{"compound": "YSc₈(110)", "space_group": "I4/mmm", "system": "film thickness 13.8 Å", "method": "MS1", "remark": "doubtful: it includes the strain energy of another functional's geometry", "surface energy [J/m^2]": 1.20}
{"compound": "ScNb₂Si₂(100)", "space_group": "P4/mbm", "system": "film thickness 17.1 Å", "method": "PBEsol", "surface energy [J/m^2]": 2.79}